{"formula": "RbKCs2S6", "sg": "Cm", "xc": "PET-OMAD-S (machine-learned potential)", "VRH shear modulus G [GPa]": 8.56, "Hill-averaged Young's modulus [GPa]": 21.69, "νH": 0.268, "polycrystalline P-wave velocity [km s⁻¹]": 2.897, "transverse elastic wave velocity in the polycrystal [km s⁻¹]": 1.632, "elastic Debye temperature θD [K]": 173.7}